Calculations on Ar migration by the interstitial mechanism in Ti (P63/mmc) (in the fastest direction, within the (001) plane) with r2SCAN+rVV10 + harmonic transition-state theory on rescaled r2SCAN geometries and vibrations (remark: not checked against measurements; most of the impurity would be trapped at vacancies, so a measured diffusivity would be lower) yield a log10 of the diffusion coefficient in m²/s at 100 °C of -18.7, a log10 of the diffusion coefficient in m²/s at 400 °C of -12.9, a log10 of the diffusion coefficient in m²/s at 800 °C of -10.2, an effective activation energy of diffusivity, −k_B d(ln D)/d(1/T), at 400 °C of 0.97 eV and a log10 D_0 (D_0 in m²/s, T = 400 °C) of -5.6.